First-principles data

| Formula | Symmetry | Case | Functional | Remark | Result |
|---|---|---|---|---|---|
| Mo2RhTi2 | I4/mmm, #139 | Mo-site Nb (NbMo), substituted fraction x = 1/10 | r2SCAN meta-GGA | - | substitution energy E_sub 0.2 eV |
| (11-20) C4NbTa2W surface | R3m, #160 | thickness t = 6.2 Å | r2SCAN meta-GGA | - | mean distance to the closest neighbouring atom 2.087 Å; z_max − z_min of the slab's atomic positions 4.877 Å; shortest interatomic distance 2.010 Å |
| ZnWO4 | P2/c | La substituting for W, 1 in 4 | DD-r2SCANH | doubtful | calculated largest energy gap near the Fermi level 2.112 eV |
| MgPd2As | Cmcm | (001) surface, 14.4 Å film | DFT-LDA | - | workfunction 4.2 eV |
| SrAuBi2 | - | (100) film, about 7 Å thick (on the ordered crystal's own axes), with Ca for the outermost Sr | r2SCAN meta-GGA | - | density of electronic states g(E) within roughly 0.2 eV on either side of the Fermi level 0.576 states/eV per atom |
| ordered Sc2CS0.5Se0.5 | P-6m2, #187 | - | MACE-MPA-0 (machine-learned potential) | without LO-TO splitting | top zone-centre optical mode 504 cm⁻¹ |
| KIrF6 (potassium hexafluoroiridate(V)) | R-3m, #166 | (11-20) facet, thickness t = 3.8 Å | r2SCAN+SOC | - | calculated band gap 0.5 eV |
| InMgNSc2 | P4/mmm, #123 | neutral In vacancy defect (VIn), 30-atom supercell, elemental reference states | HSE06 hybrid DFT | doubtful: it includes the strain energy of another functional's geometry | energy of formation 3.6 eV |
| (101) B2CoCr2 surface | P4/mbm, #127 | thickness t = 5.2 Å | HISS | - | total magnetic moment per atom 1.4 μB/atom |
| (010) C2OZr6 surface | Pnnm, #58 | thickness t = 5.6 Å | DFT (PBEsol) | - | specific surface energy 2.3 J m⁻² |
| NbV5CoRh | Pmm2 | - | DFT-LDA | doubtful: it includes the strain energy of another functional's geometry | energy relative to the composition-weighted average of Nb6CoRh and V6CoRh in their Pm-3 forms 34.41 meV per atom |
| Pt2S2Se4Ta | Cm, #8 | neutral S vacancy defect (VS) (next to 2 Pt and 1 Ta), 27-atom supercell | HSE12 | - | density of electronic states g(E) within roughly 0.4 eV on either side of the Fermi level 0.222 states/eV per atom |
| MoMn2B4 | Immm | neutral B vacancy (3-fold site), 35-atom cell, from the pure elements | r2SCAN meta-GGA | - | energy of formation 0.3 eV |
| B2Mg2NiRh5 | P4/mbm, #127 | - | TASK | - | density of electronic states g(E) within roughly 0.4 eV on either side of the Fermi level 0.528 states/eV per atom; spin polarisation near the Fermi level -39.50 %; maximum site-projected spin moment 1.016 μB |
| As2Ba3Ir3NiRu2Sb4 | C2, #5 | - | PET-OMat-S (machine-learned potential) | - | atomic volume 24 A^3/atom |
| MgO6PoSr2 | C2/m, #12 | Po-site Te (TePo), substituted fraction x = 1/4 | vdW-DF2 | doubtful: it includes the strain energy of another functional's geometry | substitution energy E_sub -1.7 eV |
| Ti6IrGe2 | P-62m | neutral Ge vacancy, 27-atom cell | r2SCAN meta-GGA | - | mean outward relaxation of the nearest neighbours around the defect 0.026 Å; displacement d_max of the most displaced host atom 0.166 Å |
| Sr2WAgO6 | C2/m | La substituting for Sr, 1 in 6 | DFT (PBEsol) | - | substitution energy E_sub -2.5 eV |
| O6ScTi2V | R3, #146 | neutral Sc vacancy defect (Va(Sc)), 40-atom supercell, elemental reference states | r2SCAN meta-GGA | doubtful: the reference from which the result counts may be unsound | energy of formation 3.2 eV |
| Zr3Ir2RhAl3 | P-62m | - | r2SCAN+SOC | - | density of electronic states g(E) within roughly 0.2 eV on either side of the Fermi level 0.536 states/eV per atom |
| CaO4Ru | I4_1/amd, #141 | - | SOGGA | - | maximum site-projected spin moment 0.976 μB |
| (11-20) GdSe2Tl surface | R-3m, #166 | thickness t = 6.2 Å | r2SCAN meta-GGA | - | VBM depth below vacuum 4.2 eV |
| AlCo2Si | - | film, in (110) orientation,, film thickness ~8 Å, plane indexed on the ordered lattice | HSE06 hybrid DFT | doubtful: the cells may be in different spin or electronic states, so their differences needn't come from the stated change | workfunction 5.1 eV |
| ordered PdIn0.75Al0.25 | P4/mmm, #123 | - | r2SCAN+SOC | doubtful: it includes the strain energy of another functional's geometry | ΔE_f -0.6 eV/atom |
| (010) Cs4IrO4 surface | C2/m, #12 | thickness t = 13.3 Å | HSE06 hybrid DFT | - | VBM depth below vacuum 3.8 eV |
| AgCd2GaS4 | Pmn2_1, #31 | Ga-site Pb (PbGa), substituted fraction x = 1/4 | HSE06 hybrid DFT | - | unit-cell parameter a 8.263 Å; b lattice parameter 7.048 Å; c lattice constant 6.701 Å; average of the 4 shortest interatomic distances from the doping site 2.645 Å; atomic volume change ΔΩ/Ω_0 3.030 % |
| F6PdTl2 | P-3m1, #164 | - | r2SCAN+SOC | doubtful | m_e* 3.44 m_e |
| BiLaLi2Se4 | P2/m, #10 | - | HSE12 | - | calculated largest energy gap near the Fermi level 2.175 eV; calculated electronic gap between occupied and empty levels 2.175 eV |
| ZrTeSe4 | P2/m | sheet, 2 layers | DFT-LDA | - | conduction band minimum below the vacuum level 4.9 eV |
| AlB2-type VB2 | P6/mmm | La substituting for V, 1 in 8 | optPBE-vdW | - | substitution energy E_sub 5.7 eV |
| (100) RhRu5 surface | C2/m, #12 | thickness t = 9.4 Å | HSE06 hybrid DFT | - | calculated band gap 0.0 eV |
| InGa2Al4N7 | R3m | Se substituting for N (site 5 of 7), 1 in 21 | r2SCAN+D3(BJ)-ATM | - | calculated largest energy gap near the Fermi level 0.941 eV; calculated electronic gap between occupied and empty levels 0.000 eV |